DFT results

| Compound | Symmetry | Theory | Remark | Mean electron mass [electron masses] |
|---|---|---|---|---|
| Na2 Se4 Sn1 Zn1 | I4̄2m | WC | doubtful | 0.44 |